First-principles data

r²SCAN+rVV10 gives Ag2 Br2 I1 Tl1 in #11 an iodine 5p band centre (filled states only, valence band top at zero) of -2.07 eV, a per-atom electron population of the occupied Br(4p) states of 5.5 and a bromine 4p band centre (filled states only, valence band top at zero) of -1.83 eV.
r2SCAN gives BaNi3 in R-3m an incompressibility of 79 GPa.
r2SCAN gives Ba2 Pd1 Pt3 Zn4 in #115 an unscreened plasma frequency of 3.32 eV, a root-mean-square Fermi velocity of 5.86 ×10⁵ m/s, a ρλ of 28.9 ×10⁻¹⁶ Ω m², a lowest free-carrier plasma energy of 2.26 eV, a largest intraband plasma frequency of 3.74 eV and a ρ × λ (best axis) of 23.5 ×10⁻¹⁶ Ω m².
r2SCAN predicts that Al1 Au1 Hf2 in #38 has a free-carrier plasma energy without interband screening of 4.19 eV, a minimum unscreened plasma energy over polarizations of 2.84 eV, a first (lowest) plasmon energy of 15.15 eV, a −ε1/ε2 at 633 nm of 0.01, an opaque-surface solar absorptance α_sol of 46 % and a T_lum (film thickness 10 nm) of 35 %.